Calculated properties

DFT-LDA predicts that an ordered Hf$_{0.5}$Zr$_{0.5}$O$_{2}$(0 1 0) slab (Pmmn) (film 5.4 angstroms in thickness) has an EA of 2.76 eV.

HSE06@PBE gives a wurtzite Si$_{0.5}$Ge$_{0.5}$(10-10) slab (hydrogen-terminated film, 16.9 Å thick) an EA of 3.38 eV.

DFT-LDA predicts that an ordered Ge$_{0.8}$Si$_{0.2}$(1 0 0) slab (C2/m) (hydrogen-terminated film, 17.1 Å thick) has an EA of 3.85 eV.

PBE+D3 predicts that a freestanding sheet of Cd1 Ge1 I6 (P312) (3 layers thick) has an EA of 5.93 eV.

PBE+D4 gives the (111) surface of cubic SrF2 (Fm-3m) (10.0 Å film) an EA of 1.29 eV.

r²SCAN gives a zinc monoxide(10-10) slab (film 11.4 angstroms in thickness) an EA of 4.62 eV. Measurements on it find an electron affinity of 4.6 eV (single crystal, (10-10) face, sputtered and annealed, extrapolated to time zero after annealing, ARUPS).

GGA-PBEsol predicts that an Al1 Ga1 In1 N3(1 0 0) slab (C2/m) (film 22.5 angstroms in thickness) has an EA of 6.41 eV.

HSE06@PBE gives the (010) surface of InGa4P3As2 (Cm) (5.9 Å film) an EA of 4.61 eV.

DFT-LDA predicts that a freestanding sheet of ordered SnS$_{1.25}$Se$_{0.75}$ (Pm) (2 layers thick) (remark: doubtful) has an EA of 5.53 eV.

GGA-PBE predicts that an Al3 As1 P2(1 0 0) slab (Pmn2$_{1}$) (film 7.9 angstroms in thickness) has an EA of 4.30 eV.

DFT-LDA gives a freestanding sheet of 12R-plumbous iodide (R-3m) (1-layer) an EA of 4.11 eV.

LAK gives a lithium aluminium oxide(0 0 1) slab (P4$_{1}$2$_{1}$2) (film 7.9 angstroms in thickness) an EA of 2.35 eV.

GGA-PBE gives a β-trisilicon tetranitride(0001) slab (P6$_{3}$/m) (film 5.8 angstroms in thickness) an EA of 3.79 eV. Experimentally, Si3N4 (amorphous) has an electron affinity of 2 eV.

GGA-PBEsol predicts that a hexagonal-diamond germanium(11-20) slab (P6$_{3}$/mmc) (hydrogen-terminated film, 8.0 Å thick) has an EA of 3.31 eV.

r2SCAN+D3(BJ) predicts that a freestanding sheet of ordered GaTe$_{0.5}$Se$_{0.5}$ (P-3m1) (1-layer) (remark: doubtful) has an EA of 3.62 eV.

DFT-LDA predicts that a freestanding sheet of Bi2 S1 Te2 (R3m) (3 layers thick) (remark: doubtful) has an EA of 4.33 eV.

HSE06@PBE predicts that an As1 Ca1 Li1(10-10) slab (P-62m) (film 18.6 angstroms in thickness) has an EA of 1.89 eV.

GGA-PBE gives a K1 Mg1 Sb1(1 0 0) slab (P4/nmm) (film 4.8 angstroms in thickness) an EA of 2.02 eV.

DFT-LDA predicts that a θ-aluminum(III) oxide(0 0 1) slab (C2/m) (film 22.0 angstroms in thickness) has an EA of 4.19 eV. Measurements on Al2O3 (phase not stated) find an electron affinity of 1.35 eV.

DFT-LDA gives a wurtzite aluminum monophosphide(11-20) slab (P6$_{3}$mc) (film 5.8 angstroms in thickness) an EA of 4.51 eV.

r²SCAN gives a sheet of ScGe2SbSe5 (remark: doubtful) an EA of 5.55 eV.

HSE06@PBE gives a sheet of BiTeI (P3m1) (1 layer) (remark: doubtful) an EA of 4.16 eV.

revPBE gives a sheet of GeBiSbSe4 (remark: doubtful) an EA of 5.31 eV.

GGA-PBE predicts that a gallium(III) antimonide(1 1 0) slab (film 4.4 angstroms in thickness) has an EA of 3.91 eV. In experiments on it, the electron affinity is 4.06 eV (single crystal, (110) face, photoelectric threshold minus gap).

PBEsol+D3 predicts that a freestanding sheet of 1T-stannic sulfide (3 layers thick) has an EA of 5.17 eV. Experimentally, SnS2 (P-3m1) has an electron affinity of 4.16 eV (single crystal, 300 K, slight surface contamination, possible band bending, XPS and IPES).

GGA-PBEsol predicts that the (001) surface of monoclinic ZrO2 (P21/c) (7.8 Å film) has an EA of 3.29 eV. Experiment gives ZrO2 (phase not stated) an electron affinity of 2.4 eV.

SCAN predicts that a freestanding sheet of ordered Sn$_{0.5}$Ge$_{0.5}$BiSbTe$_{4}$ (remark: doubtful) has an EA of 4.32 eV.

HSE06@PBE gives a freestanding sheet of ordered Zn$_{0.75}$Cd$_{0.25}$Cl$_{2}$ (R-3m) (1-layer) an EA of 3.01 eV.

GGA-PBEsol gives a sheet of TaVO5 (P21/m) (2 layers) an EA of 6.72 eV.

GGA-PBEsol gives a Ba2 C1 Li2 S1(11-20) slab (P-6m2) (film 8.3 angstroms in thickness) an EA of 2.12 eV.

HSE06@PBE predicts that a freestanding sheet of diantimony trisulfide (P-3m1) (1-layer) has an EA of 4.87 eV.

DFT-LDA gives a sheet of Bi2Sb2Se3Te3 (Cm) (2 layers) (remark: doubtful) an EA of 4.99 eV.